Simulation summary

| Crystal | Symmetry | Case | Method | Formation energy [eV] |
|---|---|---|---|---|
| hexagonal MoSe | P6_3/m, no. 176 | neutral Se vacancy (V(Se)), Se-rich | r2SCAN | 2.47 |